Simulation summary

optB88-vdW//r²SCAN+rVV10 run on a-HfO2 with an OH site density of 6.7 sites/nm², (cyclopentadienyl)tris(dimethylamido)hafnium adsorbed on a full inhibitor layer of 1-octanethiol (bound by OctSH + OH* → C8H17S* + H2O; 4.2 per nm²), 1.19 nm² cell (remark: not checked against measurements; one patch of a glass that a learned potential made) finished: molecular adsorption energy (negative if bound) = -0.98 eV
r²SCAN+rVV10 run on bare TiN(100), H2 adsorbed on a full inhibitor layer of iodoethane (bound by EtI → C2H5* + I*; 1.7 per nm²), 1.78 nm² cell (remark: this method missed its lab check on layers' densities and losses) finished: molecular adsorption energy (negative if bound) = -0.29 eV